Computed values

Compound; Symmetry; lab value; Functional; Remark; Heat of formation [eV/atom]
ScInAuAl; Pmmm; -; DFT-HSE06; -; -0.51
alpha-ThSi2-type lanthanum disilicide; -; formation enthalpy -44.4 kcal/mol (298 K); GAM; doubtful: it relaxed to a cell whose proportions differ from the given one's by over 8%; -0.49
TiAu2Zn; Fm-3m; -; r2SCAN-L; -; -0.31
CaCdHf2O6; Imm2; -; DFT-r2SCAN; -; -3.18